According to r²SCAN+rVV10, the reaction Al-N-H* + Ti(NMe2)4 → Al-N-Ti(NMe2)3* + HNMe2 (next cycle's ligand exchange; following N-H* + AlMe3 → N-AlMe2* + CH4 and then N-AlMe2* + NH3 → N-AlMe(NH2)* + CH4 and then N-AlMe(NH2)* + NH3 → N-Al(NH2)2* + CH4; the grafted Al is bonded to one N and two NH2 of the surface) on NH2/NH-terminated β-Si3N4(0001) (6.0 and 6.0 nm⁻², respectively) (simulation cell of area 1.50 nm²) (remark: charges from the smooth valence density) has a q_Bader(reacting H) at the TS of 0.47 e and a q_Bader(reacting Ti) at the TS of 2.13 e.
At the RPBE on rescaled r²SCAN geometries level, P bound to a monovacancy in Ti (P6_3/mmc) (P neighboring 12 Ti, incl. vacancy formation, μ_P from P2(g)) (remark: not checked against measurements) shows an E_sol (no ZPE) of -2.22 eV and a ΔE_sol (with r2SCAN ZPE correction) of -2.21 eV.
At the HSE06 on r²SCAN geometries level, a Zn atom (bonded to 4 O; 2.40 Å from the defect) at interstitial H (charge -1; as H on metal; nearest metals Zn at 1.7 Å, Zn at 1.8 Å, Zn at 1.9 Å, Zn at 2.4 Å and Ga at 3.1 Å) in amorphous phase of In-Ga-Zn-O with 1:3:6 cation stoichiometry (remark: such values missed their lab check; a learned potential made the glass; usually not the lowest form at this charge; includes a lasting rearrangement of the glass) shows a ⁶⁷Zn quadrupole coupling constant (C_Q) of 18.7 MHz.
According to r²SCAN+rVV10, the band of the W-O stretch of O bonded to Ga and W (mixed with the Ga-O stretch of O bonded to Ga and W; one mode per cell) at the reacting site after the step O-WF5* + H2O → O-WF4(OH)* + HF (earlier: WF6 binds at O-H and loses F as HF) on amorphous InGaZnO4 with 6.9 OH per nm² (1.2 nm² cell) (remark: not checked against measurements; one small patch, and a learned potential made the glass; the product may have lower forms) has an infrared band strength per cell for out-of-plane polarisation of 30 km/mol.
At the HISS level, interstitial molecular O2 in amorphous gallium zinc oxide (Ga:Zn = 2:1) (at a void-edge site hosting molecular O2 (S = 1) at q = 0, neither O coordinated to a metal) (remark: a learned potential made the glass; not checked against measurements, and a related check on crystals missed; one site in one model) shows a transition level ε(0/2−) measured down from the CBM of 1.46 eV, a transition level ε(0/−) measured down from the CBM of 1.37 eV and a transition level ε(−/2−) measured down from the CBM of 1.55 eV.
According to r²SCAN+rVV10//rev-vdW-DF2, Mo(NH2)(PF3)2* decomposition to Mo(NH)(PF3)2* + H* over Mo/N-terminated β-Mo2N(001) (remark: the same calculation in rev-vdW-DF2 missed its lab check) has a barrier height from the adsorbed reactant to the transition state of 1.34 eV.
According to r²SCAN+rVV10, the Ag(111)/Pca2_1-ZrO2(111)/Ag(111) junction in short circuit (6 cation planes thick, fcc Ag strained to fit the film, abrupt single-domain model, P relative to cubic fluorite, planes numbered from the interface P points away from) (remark: not checked against measurements; the electrode is strained by up to 6.2%) has an out-of-plane component of the cation–anion relative polar displacement for cation layer 1 of 0.14 Å, an out-of-plane component of the cation–anion relative polar displacement for cation layer 2 of 0.15 Å, an out-of-plane component of the cation–anion relative polar displacement for cation layer 3 of 0.15 Å, an out-of-plane component of the cation–anion relative polar displacement for cation layer 4 of 0.15 Å, an out-of-plane component of the cation–anion relative polar displacement for cation layer 5 of 0.14 Å and an out-of-plane component of the cation–anion relative polar displacement for cation layer 6 of 0.16 Å.
At the HSE06 level, a Ga vacancy near the interface of pseudomorphic Al0.25Ga0.75N on GaN(0001) (1.0 Å into the GaN from interface 1, the Ga face, (0001), of GaN against Al0.25Ga0.75N, at a site bonded to 4 N) (remark: one site in one model; a metastable level; a broken-symmetry spin state; this method missed its lab check) shows an Et − Ev (+1/0), GaN of 0.70 eV, a conduction band minimum of GaN minus the (+1/0) charge transition level of 2.51 eV, an Et − Ev (+1/0), Al0.25Ga0.75N of 0.92 eV and a conduction band minimum of Al0.25Ga0.75N minus the (+1/0) charge transition level of 2.79 eV.